Calculated properties

* KNiBr3 (No. 140): r²SCAN+rVV10 fit to orders, Monte Carlo Néel temperature by the fit to orders 538 K